Task: estimate the HSEsol result for the potassium gold telluride KAuTe2 [P2/c, monoclinic].
Answer: net spin moment 0.00 μ_B/atom

Q: What does DFT (r2SCAN) give for the lithium magnesium tantalum oxide Li2MgTa2O7 [Cm, monoclinic]?
A: The cell volume per atom is 11.0 Å³/atom.

Task: estimate the DFT (PBE) result for CaMg(TeO3)2 [P3m1, trigonal].
Answer: calculated density 3.93 g/cm³, decomposition energy ΔEd (compound minus competing phases) 48 meV/atom and E_coh 4.50 eV per atom

Q: What does DFT (r2SCAN) give for the titanium vanadium hydride Ti2VH7 [Cmcm, orthorhombic]?
A: The net spin moment is 0.08 μ_B/atom.

Q: What does r2SCAN+U give for LiFe(SO4)F2 [P-1]?
A: The net spin moment is 0.00 μ_B/atom.

Task: estimate the PBE0 result for the radium hafnium fluoride RaHfF6 [R-3, rhombohedral].
Answer: calculated VBM–CBM gap 10.03 eV

Task: estimate the DFT (r2SCAN) result for K4Cr5Se7S3 [Cm] (remark: the magnetic order is undecided).
Answer: maximum on-site magnetic moment 2.85 Bohr magnetons, saturation magnetization 0.37 T, Fermi-level spin polarization magnitude 83 % and lowest energy among non-FM spin configurations, referenced to FM 1 meV per magnetic atom

Task: estimate the PBE0 result for the yttrium aluminum fluoride YAlF6 [Fm-3m, cubic].
Answer: net spin moment 0.00 μ_B/atom

In experiments on MgScO(BO3) (warwickite, Pnma), the density is 3.325 g/cm³ (X-ray diffraction).
Q: What does DFT (PBE) give for MgScO(BO3) [C2/m, monoclinic]?
A: The calculated density is 3.23 g/cm³ and the E_coh is 6.39 eV per atom.

Task: estimate the DFT (PBE) result for the barium bismuth iodide Ba2BiI [R-3m, rhombohedral].
Answer: cell volume per atom 48.0 Å³/atom

Q: What does DFT (r2SCAN) give for the lithium lutetium tungsten oxide LiLuW2O8 [P2/c, monoclinic]?
A: The net spin moment is 0.00 μ_B/atom.

Q: What does DFT (r2SCAN) give for the strontium mercury oxide SrHgO2 [R-3, rhombohedral]?
A: The ΔHf is -1.83 eV per atom.